Computed values

| compound | space group | theory | result |
|---|---|---|---|
| intermetallic Sr₃In₉Sn₂ | Immm | r2SCAN | plasma frequency ωp 3.92 eV; Fermi velocity vF (rms) 6.50 ×10⁵ m/s; ρλ 22.7 ×10⁻¹⁶ Ω m²; lowest plasma frequency ωp 3.76 eV; ωp,max 4.10 eV; electrical resistivity times electron mean free path (ρ·λ) for transport along the best axis 21.0 ×10⁻¹⁶ Ω m² |
| intermetallic PtAu₆In | Amm2 | r2SCAN | ⟨V_Bader⟩(Pt) 18.5 Å^3; ⟨V_Bader⟩(Au) 17.9 Å^3; ⟨V_Bader⟩(In) 14.6 Å^3 |
| Ag2In2SnS6 | C2/m | r2SCAN | average electron effective mass 0.66 mₑ |
| intermetallic ZrAg₂Zn₉ | R3̄m | r2SCAN | position of the reflectivity dip 520 nm; dip reflectance 54 % |
| calcium tin sulfide Ca₃Sn₂S₇ | Ima2 | r2SCAN+rVV10 | ⟨V_Bader⟩(Ca) 13.9 Å^3; ⟨V_Bader⟩(Sn) 18.5 Å^3; ⟨V_Bader⟩(S) 33.8 Å^3 |
| copper hafnium sulfide Cu₄HfS₄ | I4̄2m | r2SCAN | modulus of rigidity 36.4 GPa; Young modulus 94.7 GPa; Poisson's ratio σ 0.30; D_calc 5.69 g/cc; K 80.0 GPa; A^U 0.20 |
| intermetallic TiNbGa₂ | Amm2 | r2SCAN | electronic DOS at the Fermi energy 0.57 per eV per atom |
| tantalum vanadium boride TaVB₂ | Amm2 | r2SCAN | 5d orbital population per Ta atom (occupied states) 4.0; occupied Ta 5d band center relative to the Fermi level -3.50 eV; 3d orbital population per V atom (occupied states) 3.9; occupied V 3d band center relative to the Fermi level -2.43 eV; 2p orbital population per B atom (occupied states) 2.6; occupied B 2p band center relative to the Fermi level -4.75 eV |